Compound	Symmetry	Case	Functional	Result
RbNaH4N2	Pm	at 3 GPa	LDA	lattice constant a 4.510 angstrom; unit-cell parameter b 3.448 angstrom; unit cell dimension c 5.703 angstrom; calculated density 2.690 g/cm3; average nearest-neighbor distance ⟨d_NN⟩ 1.395 angstrom; ⟨d⟩ from the Rb site to its 12 NNs 2.770 angstrom
monoclinic Mg2CdZn3O6	Cm, No. 8	-2.25% axial strain in the [001] direction	r2SCAN	average electron effective mass 0.25 m_e